Simulation summary

Task: estimate the DFT (r2SCAN) result for Mo3Co2Si3 (P63/mcm).
Answer: E_form of the lowest-energy stoichiometric antisite pair 0.95 eV

Q: What does DFT (r2SCAN) give for Ge2SiZr (Cmcm)?
A: The formation energy per atom is -0.37 eV per atom.

Q: What does the study of doping limits (r2SCAN+rVV10, against HSE06's band edges) give for Ca2SSe (R-3m)?
A: The p-type Fermi-level pinning energy above the valence-band maximum is -0.52 eV, the depth of the n-type pinning level below the bottom of the conduction band is -1.30 eV and the higher of the two doping limits, each measured into the gap from its band edge is -0.52 eV.

Q: What does r2SCAN+rVV10 give for AgAuO4Sc2 (R-3m)?
A: The mass density is 6.98 g/cm³ and the cohesive energy Ec is 5.84 eV per atom.

Task: estimate the DFT (r2SCAN) result for CoFe2Tc (Fm-3m) (remark: the magnetic order is undecided).
Answer: site magnetic moment (max.) 2.95 μB, saturation magnetic polarisation Js 0.00 T, absolute value of the spin polarization at EF 0.00 % and energy of the lowest non-ferromagnetic order relative to the ferromagnetic state -4 meV per magnetic atom

Task: estimate the DFT (r2SCAN) result for HgPd3 (I4/mmm).
Answer: mass density 13.39 g/cm³, energy above the convex hull of competing phases -20 meV per atom, cohesive energy Ec 3.36 eV per atom and total DOS at the Fermi energy 0.56 per eV per atom

Task: estimate the r2SCAN+rVV10 result for Bi2HgSn (Pmmn).
Answer: formation energy per atom 0.10 eV per atom

Q: What does hybrid DFT (HSE06) give for MgS6Si2Sr (I4/mcm)?
A: The computed minimum direct band gap is 4.00 eV.

Q: What does DFT (r2SCAN) give for CuMg4O5(310) (Pnnm)?
A: The surface energy σ is 1.06 J/m2.

Task: estimate the r2SCAN+U result for AlO4W (P-421m).
Answer: magnetic moment 0.00 μB per atom

Q: What does DFT (r2SCAN) give for AsCd2ClCs2Te (I4mm)?
A: The shear elastic modulus is 8 GPa and the Young's modulus (Y) is 20 GPa.

Task: estimate the a learned potential, on slabs that it relaxed and DFT didn't result for GeO2 (I4/m).
Answer: area-weighted surface energy of the Wulff shape (MLIP-relaxed slabs, no DFT relaxation) 1.04 J/m2, surface area share of the dominant form in the equilibrium morphology (slabs relaxed by ML potential, not DFT) 72 %, flatness of the Wulff construction from slabs optimized with a machine-learned interatomic potential and not with DFT 1, equilibrium morphology elongation (slabs optimised with an ML potential, not with DFT) 1.91 and sphericity of the equilibrium crystal shape from slabs relaxed with a machine-learning potential rather than DFT 0.83